First-principles data

rock salt hafnium mononitride (Fm-3m), (001)-oriented surface, 9.1 Å film | DFT-PBE | workfunction: 2.3 eV; vs measured: HfN (Fm-3m): work function = 3.7 eV
monoclinic MoW6 (C2/m), (110)-oriented surface, 13.0 Å film | DFT-r2SCAN | workfunction: 4.6 eV
orthorhombic AlMo3 (Immm), (010)-oriented surface, 4.4 Å film | r²SCAN+rVV10 | workfunction: 4.8 eV
orthorhombic Zn2CuNi (Pmmm), (110)-oriented surface, 8.4 Å film | vdW-DF-C09 | workfunction: 4.5 eV
titanium ditelluride, Sb-for-Ti substitution (Sb_Ti) in a sheet, 8.33% Sb | DFT (LDA) | workfunction: 5.0 eV
Nb3W (Fm-3m), (110) surface, 6.9 Å film | PW91 | workfunction: 4.6 eV
monoclinic Ti4CN3 (C2/m), (010)-oriented surface, 4.5 Å film | DFT-PBEsol | workfunction: 3.6 eV
B2 FeTi, (110)-oriented surface, 12.4 Å film | r²SCAN+rVV10 | workfunction: 4.6 eV
hcp ruthenium metal (P6_3/mmc), (0001)-oriented surface, 12.9 Å film | DFT-PBE | workfunction: 5.0 eV; vs measured: work function = 5.52 eV (single crystal, (0001) face, photoemission)
hexagonal niobium diselenide (P6_3/mmc), ultrathin sheet, 3 layers | DFT (LDA) | workfunction: 5.3 eV
tantalum metal, (110)-oriented film, about 14 Å thick, with W for the outermost Ta | DFT-PBE | workfunction: 4.7 eV
trigonal MoSi3C4 (P3m1), (11-20)-oriented surface, 7.7 Å film | DFT-r2SCAN | workfunction: 4.7 eV
trigonal NbMnP2 (P-3m1), (10-10)-oriented surface, 11.5 Å film | DFT-PBE | workfunction: 4.9 eV
cubic lanthanum dodecaboride (Fm-3m), (001)-oriented surface, 3.8 Å film | PBE+rVV10L | workfunction: 4.9 eV
orthorhombic BiYbSb (Amm2), (010)-oriented surface, 6.9 Å film | DFT-PBE | workfunction: 3.8 eV
anatase-type iridium dioxide, (110)-oriented surface, 6.8 Å film | DFT-r2SCAN | workfunction: 5.8 eV